Computed values

| Crystal | Space group | System | Method | Remark | Result |
|---|---|---|---|---|---|
| monoclinic MgHg2S3 | Cc | - | HSE06 hybrid DFT | - | minimum first-shell distance around S 2.450 Å; longest center-to-vertex distance in the S coordination polyhedron 2.568 Å |
| Cu3SbS4 | P-43m | -3% biaxial strain in the (110) plane, other dimensions held | r2SCAN meta-GGA | doubtful: the cells may differ in a second way, such as a distortion that only some of them made, so their differences needn't come from the stated change | minimum first-shell distance around S 2.377 Å |
| monoclinic U2CoS5 | C2/c | - | DFT (PBEsol) | - | minimum first-shell distance around S 2.319 Å; longest center-to-vertex distance in the S coordination polyhedron 2.729 Å |
| monoclinic Ag2CdSnTeS2Se | Cm | - | HSE06 hybrid DFT | - | minimum first-shell distance around S 2.439 Å; longest center-to-vertex distance in the S coordination polyhedron 2.604 Å |